Relaxed structures from a DFT study of Mn on Ga's site at the Ga core of the perfect 60° dislocation in GaAs (F-43m)

They can include metastable forms and reference structures, such as a clean host or a free molecule. Learned potentials proposed many of the starting structures, and made any amorphous part.

The defect in the dipole's cell (As288Ga287Mn, charge +2, net moment 4.6 μB), relaxed in r2SCAN:
576
Lattice="18.9511 -19.7375 -0.8986 22.6495 19.7375 0.508 0 0 16.0337" pbc="T T T"
As 24.859 -0.428 -0.222
Ga 27.108 0.459 -0.216
As 23.018 -3.706 0.007
Ga 18.339 -2.875 -0.007
Ga 25.323 -2.868 0.017
Ga 23.184 -6.17 0.139
As 16.098 -3.747 0.083
As 20.642 -16.859 0.216
Ga 23.026 -16.025 0.209
As 23.188 -13.56 0.238
As 25.602 -10.283 0.231
Ga 20.933 -9.448 0.223
As 20.876 -6.987 0.161
As 27.941 -6.943 0.204
Ga 16.271 -6.186 0.222
As 30.275 -3.496 0.189
Ga 16.147 -16.006 0.278
As 16.281 -13.559 0.333
Ga 25.554 -12.772 0.252
Ga 18.59 -12.728 0.269
As 18.627 -10.275 0.269
Ga 27.947 -9.46 0.27
Ga 30.279 -6.047 0.27
Ga 14.073 -9.468 0.388
As 14.012 -7.048 0.391
Ga 11.641 -3.01 0.416
As 11.134 -0.637 0.382
As 11.786 -10.274 0.515
Ga 32.75 -2.844 0.509
Ga 9.472 -6.362 0.624
As 7.159 -7.044 0.73
As 40.404 -0.437 0.674
Ga 35.957 0.528 0.728
As 9.466 -3.982 0.751
As 33.304 -0.356 0.767
Ga 5.163 -2.855 0.881
Mn 30.713 0.622 0.874
As 36.461 2.928 0.853
Ga 32.097 4.005 0.96
Ga 34.448 7.062 0.961
As 5.701 -0.44 1.076
Ga 8.129 0.334 1.069
Ga 1.188 0.445 1.054
As 8.822 2.742 1.14
As 29.945 2.993 1.125
As 32.132 6.385 1.062
Ga 27.569 7.072 1.246
Ga 29.812 10.287 1.168
Ga 11.36 3.446 1.266
As 11.315 5.995 1.251
Ga 13.652 6.911 1.327
As 13.655 9.432 1.275
As 27.524 9.493 1.263
Ga 15.997 10.259 1.349
Ga 25.327 13.587 1.344
Ga 25.472 3.735 1.398
As 18.408 6.149 1.407
As 25.321 6.182 1.35
Ga 20.714 6.979 1.403
As 20.668 9.442 1.377
Ga 22.972 10.278 1.353
As 23.023 12.736 1.384
As 16.054 12.751 1.355
Ga 18.413 13.547 1.401
As 25.496 16.04 1.426
As 14.448 -0.539 1.545
As 16.259 2.833 1.462
As 23.232 2.857 1.504
Ga 18.562 3.683 1.492
As 18.602 16.018 1.465
Ga 20.981 16.86 1.472
As 21.385 -0.437 1.75
Ga 16.682 0.387 1.666
Ga 23.65 0.417 1.736
As 28.54 -0.3 1.753
As 19.522 -3.71 2.019
Ga 21.802 -2.878 1.982
As 26.596 -3.666 2.061
Ga 14.931 -2.922 2.068
Ga 28.912 -2.739 2.106
Ga 19.543 -16.016 2.228
Ga 22.044 -12.732 2.243
As 22.093 -10.267 2.23
Ga 24.424 -9.456 2.225
As 17.424 -7.004 2.227
As 24.387 -6.98 2.159
Ga 19.704 -6.165 2.156
Ga 26.713 -6.145 2.185
As 17.198 -16.877 2.269
As 19.711 -13.559 2.267
As 29.114 -10.331 2.294
Ga 17.491 -9.449 2.278
As 31.465 -6.91 2.309
Ga 15.195 -12.707 2.353
As 15.203 -10.277 2.38
Ga 12.87 -6.257 2.413
As 12.745 -3.846 2.4
Ga 10.637 -9.514 2.544
Ga 33.838 -6.146 2.454
As 33.98 -3.649 2.504
As 10.611 -7.117 2.602
Ga 36.418 -2.877 2.569
As 36.928 -0.436 2.711
Ga 39.341 0.432 2.685
Ga 6.069 -6.204 2.758
Ga 8.455 -3.09 2.796
As 6.153 -3.774 2.862
Ga 32.964 0.845 2.866
Ga 35.483 3.842 2.887
As 33.144 3.207 2.987
As 35.543 6.252 2.955
As 9.042 -0.724 3.096
As 2.259 -0.416 3.051
Ga 4.642 0.438 3.078
As 5.202 2.863 3.11
Ga 7.654 3.618 3.139
Ga 28.807 3.83 3.134
Ga 30.985 7.12 3.093
As 30.963 9.52 3.15
As 7.759 6.108 3.163
As 28.733 6.255 3.209
Ga 10.139 6.88 3.234
As 12.671 2.704 3.309
As 24.113 9.453 3.348
Ga 12.484 10.297 3.259
Ga 26.393 10.305 3.28
As 26.422 12.741 3.332
Ga 13.148 0.238 3.429
As 26.624 2.898 3.406
Ga 14.993 3.632 3.423
As 14.881 6.116 3.355
As 21.887 6.157 3.411
Ga 17.208 6.96 3.398
Ga 24.166 7.001 3.357
As 17.177 9.439 3.362
Ga 19.505 10.258 3.381
As 19.565 12.727 3.402
Ga 21.894 13.561 3.397
Ga 24.423 16.888 3.444
As 19.777 2.856 3.519
Ga 22.054 3.701 3.487
As 22.085 16.022 3.466
Ga 27.171 0.494 3.648
As 17.907 -0.442 3.717
Ga 20.173 0.41 3.709
As 24.914 -0.422 3.752
As 23.02 -3.703 4.017
Ga 18.339 -2.875 4
Ga 25.327 -2.866 4.017
Ga 23.186 -6.168 4.147
As 16.098 -3.747 4.091
As 20.644 -16.859 4.224
Ga 23.027 -16.024 4.217
As 23.19 -13.559 4.247
As 25.605 -10.28 4.239
Ga 20.933 -9.448 4.231
As 20.878 -6.986 4.169
As 27.95 -6.934 4.213
Ga 16.271 -6.186 4.231
As 30.305 -3.464 4.183
Ga 16.131 -16.019 4.285
As 16.279 -13.569 4.343
Ga 25.555 -12.77 4.261
Ga 18.587 -12.732 4.278
As 18.627 -10.277 4.278
Ga 27.951 -9.452 4.279
Ga 30.288 -6.016 4.281
Ga 14.072 -9.468 4.4
As 14.012 -7.048 4.401
Ga 11.64 -3.011 4.424
As 11.133 -0.638 4.391
As 11.786 -10.272 4.528
Ga 32.809 -2.798 4.497
Ga 9.471 -6.364 4.633
As 7.158 -7.047 4.737
As 40.408 -0.437 4.679
Ga 35.927 0.471 4.744
As 9.466 -3.983 4.76
As 33.469 -0.356 4.827
Ga 5.162 -2.854 4.89
As 36.456 2.887 4.863
Ga 34.446 7.065 4.986
As 5.699 -0.439 5.085
Ga 8.127 0.334 5.078
Ga 1.189 0.445 5.059
As 8.822 2.743 5.148
Ga 32.117 4 5.087
As 32.132 6.382 5.078
As 29.908 3.099 5.164
Ga 27.575 7.055 5.227
Ga 29.811 10.284 5.175
Ga 11.36 3.447 5.275
As 11.316 5.996 5.26
Ga 13.653 6.912 5.336
As 13.655 9.433 5.285
As 27.526 9.481 5.259
Ga 25.466 3.732 5.406
As 18.409 6.15 5.415
As 25.323 6.179 5.354
Ga 20.715 6.979 5.41
As 20.668 9.442 5.386
Ga 15.998 10.261 5.358
Ga 22.972 10.278 5.359
As 23.022 12.737 5.392
As 16.054 12.754 5.365
Ga 18.413 13.552 5.406
Ga 25.326 13.588 5.352
As 25.494 16.041 5.435
As 16.26 2.833 5.47
As 23.228 2.855 5.504
Ga 18.564 3.684 5.497
As 18.6 16.023 5.468
Ga 20.98 16.862 5.478
As 14.448 -0.538 5.553
As 21.395 -0.437 5.744
Ga 16.682 0.387 5.673
Ga 23.665 0.417 5.708
As 28.295 -0.37 5.771
As 19.521 -3.711 6.027
Ga 21.8 -2.879 5.988
As 26.606 -3.662 6.067
Ga 14.931 -2.921 6.076
Ga 28.95 -2.782 6.13
Ga 30.262 0.908 6.121
Ga 19.54 -16.017 6.234
As 22.095 -10.267 6.238
Ga 24.425 -9.455 6.232
As 17.423 -7.006 6.235
As 24.389 -6.979 6.167
Ga 19.704 -6.166 6.164
Ga 26.715 -6.142 6.193
As 17.199 -16.879 6.275
As 19.712 -13.56 6.275
Ga 22.044 -12.732 6.251
As 29.116 -10.327 6.302
Ga 17.489 -9.451 6.287
As 31.468 -6.901 6.316
Ga 15.188 -12.715 6.362
As 15.203 -10.284 6.388
Ga 12.87 -6.255 6.422
As 12.745 -3.844 6.409
Ga 33.841 -6.134 6.464
As 33.989 -3.641 6.515
Ga 10.638 -9.509 6.555
As 10.612 -7.113 6.611
Ga 36.427 -2.872 6.581
As 36.963 -0.439 6.722
Ga 39.349 0.428 6.695
Ga 6.069 -6.205 6.765
Ga 8.455 -3.09 6.804
As 6.152 -3.774 6.87
Ga 32.548 0.761 6.873
Ga 35.474 3.812 6.895
As 33.188 3.1 7.02
As 35.545 6.228 6.963
As 9.041 -0.724 7.105
As 2.254 -0.414 7.061
Ga 4.639 0.438 7.087
As 5.202 2.863 7.118
Ga 7.653 3.619 7.147
Ga 30.991 7.13 7.108
Ga 28.758 3.913 7.172
As 7.76 6.109 7.171
As 28.717 6.317 7.232
Ga 10.14 6.882 7.243
As 30.963 9.528 7.16
As 12.672 2.705 7.317
Ga 12.485 10.305 7.268
Ga 26.395 10.297 7.281
As 26.422 12.736 7.337
Ga 13.149 0.238 7.437
As 26.603 2.908 7.427
Ga 14.995 3.633 7.431
As 14.882 6.117 7.363
As 21.889 6.156 7.418
Ga 17.209 6.962 7.406
Ga 24.168 7.002 7.363
As 17.178 9.441 7.371
As 24.113 9.452 7.355
Ga 19.505 10.262 7.39
As 19.563 12.732 7.41
Ga 21.892 13.563 7.405
As 19.777 2.856 7.526
Ga 22.053 3.699 7.495
As 22.082 16.024 7.475
Ga 24.42 16.89 7.453
As 17.912 -0.442 7.721
Ga 20.179 0.41 7.709
Ga 27.047 0.49 7.714
As 24.829 -0.438 7.777
As 23.016 -3.71 8.023
Ga 18.339 -2.876 8.008
Ga 25.322 -2.875 8.023
As 16.098 -3.747 8.099
As 20.643 -16.86 8.231
Ga 23.026 -16.024 8.226
As 25.606 -10.278 8.247
Ga 20.932 -9.45 8.239
As 20.875 -6.99 8.177
As 27.954 -6.929 8.221
Ga 16.271 -6.187 8.238
Ga 23.183 -6.173 8.155
As 30.33 -3.45 8.205
Ga 16.131 -16.026 8.294
As 16.28 -13.574 8.35
As 23.19 -13.558 8.255
Ga 25.556 -12.769 8.269
Ga 18.586 -12.735 8.286
As 18.626 -10.28 8.286
Ga 27.953 -9.449 8.287
Ga 30.294 -6.009 8.289
Ga 14.072 -9.47 8.406
As 14.012 -7.049 8.408
Ga 11.64 -3.009 8.433
As 11.133 -0.636 8.399
As 11.786 -10.277 8.534
Ga 32.851 -2.753 8.519
Ga 9.471 -6.361 8.641
As 7.158 -7.043 8.746
As 40.407 -0.435 8.696
Ga 35.906 0.452 8.733
As 9.466 -3.98 8.768
As 33.508 -0.332 8.787
Ga 5.16 -2.854 8.898
As 36.47 2.871 8.868
Ga 32.133 3.987 9.044
Ga 34.445 7.058 8.987
As 5.697 -0.439 9.094
Ga 8.126 0.334 9.086
Ga 1.185 0.444 9.073
As 32.132 6.372 9.085
As 8.821 2.743 9.157
As 29.9 3.121 9.159
Ga 29.81 10.289 9.185
Ga 11.36 3.447 9.283
As 11.316 5.997 9.268
Ga 13.653 6.914 9.343
Ga 27.561 7.079 9.256
As 13.656 9.435 9.292
As 27.521 9.498 9.276
Ga 25.451 3.741 9.426
As 18.411 6.15 9.424
As 25.316 6.186 9.368
Ga 20.716 6.979 9.419
As 20.668 9.444 9.394
Ga 15.998 10.265 9.367
Ga 22.973 10.278 9.368
As 23.021 12.738 9.4
As 16.055 12.758 9.374
Ga 18.413 13.555 9.418
Ga 25.326 13.587 9.357
As 25.492 16.04 9.442
As 16.262 2.833 9.478
As 23.217 2.857 9.52
Ga 18.567 3.683 9.508
As 18.6 16.024 9.484
Ga 20.978 16.864 9.49
As 14.452 -0.537 9.56
Ga 16.688 0.387 9.68
Ga 23.626 0.419 9.74
As 21.369 -0.441 9.762
As 28.271 -0.365 9.777
As 19.519 -3.714 10.035
Ga 21.798 -2.882 9.997
As 26.599 -3.664 10.075
Ga 14.932 -2.92 10.084
Ga 28.937 -2.778 10.128
Ga 30.252 0.91 10.065
Ga 19.542 -16.018 10.244
As 22.094 -10.268 10.246
Ga 24.425 -9.456 10.241
As 17.422 -7.007 10.243
As 24.387 -6.98 10.175
Ga 19.702 -6.168 10.172
Ga 26.714 -6.145 10.199
As 17.204 -16.881 10.283
As 19.712 -13.561 10.283
Ga 22.044 -12.732 10.259
As 29.116 -10.327 10.31
Ga 17.488 -9.453 10.294
As 31.47 -6.901 10.323
Ga 15.186 -12.718 10.366
As 15.202 -10.286 10.395
Ga 12.871 -6.255 10.429
As 12.746 -3.844 10.417
Ga 33.842 -6.131 10.476
As 33.994 -3.639 10.534
Ga 10.638 -9.509 10.559
As 10.612 -7.113 10.618
Ga 36.427 -2.866 10.598
As 36.944 -0.431 10.732
Ga 39.334 0.428 10.711
Ga 6.068 -6.202 10.774
Ga 8.455 -3.088 10.812
Ga 32.54 0.74 10.804
As 6.152 -3.772 10.878
Ga 35.467 3.804 10.881
As 33.18 3.085 11
As 35.543 6.223 10.966
As 9.043 -0.723 11.112
As 2.252 -0.415 11.073
Ga 4.638 0.438 11.097
As 5.201 2.863 11.127
Ga 30.993 7.129 11.109
Ga 7.652 3.619 11.155
Ga 28.756 3.908 11.178
As 7.759 6.109 11.179
As 28.718 6.315 11.244
As 30.963 9.528 11.167
As 12.673 2.705 11.325
Ga 10.14 6.882 11.251
Ga 12.485 10.304 11.275
Ga 26.39 10.309 11.296
As 26.421 12.744 11.347
Ga 13.151 0.239 11.444
As 26.599 2.912 11.44
Ga 14.996 3.632 11.439
As 14.883 6.117 11.37
As 21.886 6.157 11.43
Ga 17.209 6.962 11.415
Ga 24.165 7.003 11.379
As 17.178 9.442 11.379
As 24.112 9.454 11.366
Ga 19.506 10.262 11.399
As 19.563 12.732 11.421
Ga 21.892 13.564 11.415
As 19.778 2.856 11.54
Ga 22.054 3.701 11.514
As 22.079 16.025 11.486
Ga 24.419 16.888 11.463
As 17.908 -0.442 11.735
Ga 20.172 0.41 11.731
Ga 27.038 0.497 11.725
As 24.823 -0.437 11.79
As 23.013 -3.71 12.032
Ga 18.339 -2.875 12.017
Ga 25.318 -2.874 12.033
As 16.098 -3.747 12.107
As 20.642 -16.86 12.242
Ga 23.026 -16.025 12.236
Ga 20.931 -9.45 12.247
As 20.874 -6.99 12.186
As 27.95 -6.934 12.229
Ga 16.271 -6.186 12.246
Ga 23.182 -6.174 12.163
As 30.314 -3.462 12.206
Ga 16.134 -16.023 12.296
As 23.189 -13.559 12.264
Ga 25.555 -12.77 12.278
Ga 18.586 -12.734 12.293
As 18.626 -10.279 12.294
As 25.605 -10.28 12.255
Ga 27.951 -9.453 12.295
Ga 30.289 -6.02 12.295
As 16.279 -13.572 12.356
Ga 14.073 -9.468 12.412
As 14.013 -7.048 12.416
Ga 11.641 -3.009 12.441
As 11.135 -0.635 12.406
As 11.788 -10.272 12.54
Ga 32.818 -2.774 12.528
Ga 9.472 -6.361 12.649
As 40.397 -0.435 12.709
Ga 35.877 0.467 12.736
As 7.159 -7.041 12.754
As 9.467 -3.98 12.776
As 33.446 -0.331 12.774
Ga 5.162 -2.854 12.907
As 36.468 2.877 12.864
Ga 32.15 3.994 13.016
Ga 34.447 7.064 12.985
As 5.7 -0.439 13.102
Ga 8.128 0.334 13.094
Ga 1.182 0.444 13.085
As 32.135 6.378 13.089
As 8.821 2.743 13.165
As 29.912 3.154 13.174
Ga 29.811 10.291 13.191
Ga 11.36 3.447 13.291
As 11.316 5.995 13.275
Ga 27.559 7.081 13.263
As 13.657 9.432 13.299
As 27.521 9.5 13.284
As 18.409 6.15 13.433
As 25.319 6.181 13.38
Ga 13.653 6.912 13.351
Ga 20.715 6.979 13.43
As 20.668 9.443 13.403
Ga 15.998 10.263 13.376
Ga 22.972 10.279 13.378
As 23.022 12.738 13.409
As 16.054 12.757 13.385
Ga 18.412 13.555 13.43
Ga 25.326 13.588 13.37
As 16.26 2.833 13.487
As 23.23 2.859 13.536
Ga 18.564 3.684 13.518
Ga 25.471 3.735 13.457
As 18.595 16.026 13.501
As 25.494 16.041 13.451
Ga 20.975 16.863 13.503
As 14.449 -0.538 13.57
Ga 16.683 0.387 13.692
As 21.382 -0.437 13.778
As 28.26 -0.371 13.783
Ga 23.644 0.422 13.764
As 19.52 -3.711 14.044
Ga 21.799 -2.879 14.008
As 26.595 -3.663 14.085
Ga 14.932 -2.92 14.093
Ga 28.936 -2.788 14.132
Ga 30.185 0.966 14.107
Ga 24.424 -9.457 14.249
As 24.386 -6.98 14.184
Ga 19.703 -6.166 14.181
Ga 26.712 -6.146 14.207
As 17.195 -16.876 14.293
Ga 19.54 -16.017 14.253
As 19.711 -13.559 14.292
Ga 22.043 -12.732 14.268
As 22.093 -10.267 14.255
As 29.115 -10.331 14.318
Ga 17.49 -9.45 14.302
As 17.423 -7.005 14.252
As 31.466 -6.911 14.33
Ga 15.191 -12.711 14.372
As 15.203 -10.281 14.403
Ga 12.872 -6.254 14.437
As 12.746 -3.843 14.425
Ga 33.836 -6.138 14.484
As 33.97 -3.64 14.546
Ga 10.641 -9.507 14.566
As 10.614 -7.111 14.627
Ga 36.408 -2.875 14.614
As 36.906 -0.431 14.737
Ga 39.327 0.434 14.723
Ga 6.069 -6.204 14.783
Ga 8.456 -3.09 14.821
Ga 32.573 0.807 14.769
As 6.153 -3.774 14.887
Ga 35.49 3.824 14.874
As 33.196 3.129 14.998
As 35.545 6.238 14.97
As 9.043 -0.724 15.121
As 2.258 -0.416 15.079
Ga 4.642 0.438 15.105
As 5.202 2.862 15.136
Ga 30.992 7.137 15.113
Ga 7.653 3.618 15.164
Ga 28.801 3.927 15.242
As 7.759 6.108 15.188
As 28.719 6.329 15.25
As 30.966 9.534 15.173
As 12.671 2.704 15.334
Ga 10.139 6.879 15.259
Ga 12.485 10.296 15.282
Ga 26.393 10.303 15.307
Ga 14.993 3.632 15.448
As 14.881 6.116 15.379
As 21.888 6.157 15.438
Ga 17.208 6.96 15.423
Ga 24.166 7.005 15.387
As 17.178 9.439 15.387
As 24.112 9.455 15.374
Ga 19.506 10.259 15.407
As 19.565 12.728 15.428
As 26.423 12.74 15.357
Ga 21.894 13.561 15.424
Ga 13.149 0.238 15.453
As 19.776 2.857 15.547
As 26.644 2.891 15.454
Ga 22.053 3.699 15.522
As 22.085 16.022 15.493
Ga 24.423 16.888 15.471
As 17.908 -0.442 15.744
Ga 20.174 0.411 15.74
